Calculated properties

Task: estimate the r2SCAN result for a neutral O interstitial in TiGeO4 (P-421m) (24-atom cell, from the pure elements).
Answer: formation enthalpy 2.1 eV

Q: What does PET-OMat-S (machine-learned potential) give for neutral copper on the nickel site (Cu_Ni) (next to 2 Au, 1 Cu, 3 Fe and 6 Ni) in Fe2Ni2AuCu (Pm) (36-atom cell, from the pure elements)?
A: The formation enthalpy is 0.2 eV.

Q: What does MACE-MPA-0 (machine-learned potential) give for neutral magnesium on the germanium site (Mg_Ge) in MgGa2GeN4 (Pmm2) (32-atom cell, from the pure elements)?
A: The formation enthalpy is 0.6 eV.

Q: What does PBE give for a neutral hydrogen interstitial defect (H_i) in Cd4Zn2S5Se (P1) (24-atom cell, from the pure elements)?
A: The formation enthalpy is 1.8 eV.

Q: What does PBEsol give for a neutral nitrogen vacancy defect (Vac_N) (site 1 of 8) in Sn2GeSi3N8 (Pm) (28-atom cell, from the pure elements)?
A: The formation enthalpy is 3.1 eV.

Q: What does PET-OMat-S (machine-learned potential) give for a neutral mercury vacancy defect (Vac_Hg) (next to 1 Se and 3 Te) in Hg3ZnSe2Te2 (P1) (32-atom cell, from the pure elements)?
A: The formation enthalpy is 1.3 eV.

Task: estimate the MACE-MPA-0 (machine-learned potential) result for a neutral silicon vacancy defect (Vac_Si) (site 2 of 8) in GeSi2 (Cm) (36-atom cell, Ge-rich).
Answer: formation enthalpy 2.6 eV

Task: estimate the PET-MAD-S 1.6 (machine-learned potential) result for a neutral Y-on-Tl antisite in TlYS2 (R-3m) (28-atom cell, from the pure elements).
Answer: formation enthalpy -1.1 eV

Q: What does PBEsol give for a neutral Ti vacancy in rutile TiO2 (P42/mnm) (24-atom cell, O-rich)?
A: The formation enthalpy is 5.9 eV.

Q: What does LDA give for a neutral Sc vacancy (site 1 of 3) in Sc6InN7 (R-3m) (42-atom cell, from the pure elements) (remark: doubtful: it includes the strain energy of another functional's geometry)?
A: The formation enthalpy is 10.3 eV.

Q: What does LDA give for a neutral Sn-on-Si antisite in SnGe3Si2N8 (Imm2) (28-atom cell, from the pure elements) (remark: doubtful: it includes the strain energy of another functional's geometry)?
A: The formation enthalpy is 3.5 eV.

Task: estimate the LDA result for a neutral selenium vacancy defect (Vac_Se) in MnSe (R-3m) (28-atom cell, Se-rich) (remark: doubtful: it includes the strain energy of another functional's geometry).
Answer: formation enthalpy 2.7 eV

Task: estimate the PET-MAD-S 1.6 (machine-learned potential) result for a neutral hydrogen interstitial defect (H_i) in Al3N2P (P3m1) (24-atom cell, from the pure elements).
Answer: formation enthalpy 0.9 eV

Task: estimate the PBE result for a neutral silicon vacancy defect (Vac_Si) in tetragonal SiS2 (I-42d) (30-atom cell, Si-rich).
Answer: formation enthalpy 4.1 eV

Q: What does PBEsol give for a neutral copper vacancy defect (Vac_Cu) (site 2 of 4) in InCu7O4 (P2/m) (24-atom cell, from the pure elements)?
A: The formation enthalpy is -0.1 eV.

Q: What does PBE give for a neutral oxygen vacancy defect (Vac_O) (site 1 of 3) in Hf3TiO8 (C222) (36-atom cell, from the pure elements)?
A: The formation enthalpy is 6.0 eV.